Computed values

Compound & Symmetry & Method & Result \\
\hline
SrCaY8Th2C15 & P2/m & DFT-PBEsol & total magnetic moment per atom 0.00 μB per atom \\
CsSc$_{18}$As$_{12}$Te$_{9}$ & #189 & DFT-r2SCAN & incompressibility 35 GPa \\